Simulation summary

crystal & symmetry & theory & remark & mixing enthalpy with respect to Fm-3m K$_{2}$TaNbO$_{6}$ and Fm-3m Li$_{2}$TaNbO$_{6}$ [meV per atom] \\
\hline
NbTaLiKO$_{6}$ & #216 & PW91 & doubtful: it includes the strain energy of another functional's geometry & 4.242 \\